First-principles data

According to GGA-PBE, the (010) Ge2 Si2 W1 Zr1 surface [Amm2, #38] (slab thickness = 4.8 Å) has a surface energy per unit area of 1.28 J/m².

At the GGA-PBEsol level, the (110) Ca1 Hf1 Ir1 Zn1 surface [F-43m, #216] (slab thickness = 4.7 Å) shows an average DOS within approximately ±0.2 eV of the Fermi level of 1.123 states/eV per atom.

At the GGA-PBE level, the (110) N1 Ti1 surface (slab thickness = 7.5 Å) shows a surface energy per unit area of 2.69 J/m².

At the GLLB-SC level, Hf1 S1 Se1 [P2/m, #10] shows an electron effective mass m* of 0.50 mₑ.

At the HSE06+D3(BJ)-ATM level, Ga2 In1 O6 Sc1 [R3, #146] shows a calculated band-gap energy of 4.52 eV.

According to LDA, As4 Cd1 Ga4 S1 [R3m, #160] has a calculated band-gap energy of 0.18 eV.

According to GGA-PBEsol, I_Te in a sheet of Hf1 Se1 Te1 (x_I = 8.33%) has a vertical height h between the lowest and highest atoms of 3.393 Å, a ⟨dNN⟩ (dopant site, 3-fold coordination) of 2.958 Å and a change in the in-plane area per atom of -0.335 %.

According to GGA-PBE, the (10-10) surface of InGa5P3As3 [P31m] (6.0 Å film) has an electron affinity (EA) of 4.48 eV.

According to SevenNet-0 (machine-learned potential), ReGe2 [C2/m] has an atomic volume of 16.4 Å3/atom.

At the HSE06@PBE level, Cd1 Mg3 Se6 Zn2 [P3m1, #156] shows a calculated largest gap near EF of 2.168 eV and a calculated gap between the highest occupied and lowest unoccupied levels of 2.168 eV.

At the PET-OMat-S (machine-learned potential) level, Al6 Nb1 W1 [P4/mmm, #123] shows an atomic volume of 15.6 Å3/atom.

According to LDA, the (100) Mo1 Ta1 W1 surface [Fmm2, #42] (slab thickness = 7.9 Å) has a surface energy per unit area of 3.90 J/m².